Calculated properties

| Compound | Symmetry | Functional | Result | measured |
|---|---|---|---|---|
| YCo3Ni2 | P6/mmm | r2SCAN | calculated density 7.78 g/cm^3; decomposition energy ΔE_d (compound minus competing phases) 49 meV per atom; atomisation energy per atom 4.75 eV/atom; DOS at E_F 0.90 per eV per atom | - |
| Y2Sc2O | P4/mmm | r2SCAN | calculated density 4.31 g/cm^3; decomposition energy ΔE_d (compound minus competing phases) 82 meV per atom; atomisation energy per atom 5.04 eV/atom; DOS at E_F 1.04 per eV per atom | - |
| Tb2MnSbO7 | Imma | r2SCAN+U | calculated density 7.47 g/cm^3; decomposition energy ΔE_d (compound minus competing phases) 9 meV per atom | - |
| Hf3CuN | Cmcm | r2SCAN | calculated density 12.87 g/cm^3; decomposition energy ΔE_d (compound minus competing phases) -40 meV per atom; atomisation energy per atom 6.50 eV/atom; DOS at E_F 0.60 per eV per atom | - |
| Mg5Au2 | P6_3/mmc | r2SCAN | calculated density 6.18 g/cm^3; decomposition energy ΔE_d (compound minus competing phases) 13 meV per atom; atomisation energy per atom 2.65 eV/atom; DOS at E_F 0.35 per eV per atom | - |
| ordered Ga0.875Al0.125As | F-43m | r2SCAN | calculated density 5.08 g/cm^3; decomposition energy ΔE_d (compound minus competing phases) 1 meV per atom; atomisation energy per atom 3.38 eV/atom | - |
| wurtzite-kesterite Ag2ZnSiS4 | - | r2SCAN+rVV10 | calculated density 4.42 g/cm^3; decomposition energy ΔE_d (compound minus competing phases) -12 meV per atom; atomisation energy per atom 3.73 eV/atom | density = 4.366 g/cm³ (monoclinic, calculated from X-ray cell) |
| Al5Ti3N8 | R-3m | r2SCAN | calculated density 4.61 g/cm^3; decomposition energy ΔE_d (compound minus competing phases) 251 meV per atom; atomisation energy per atom 5.89 eV/atom; DOS at E_F 0.25 per eV per atom | - |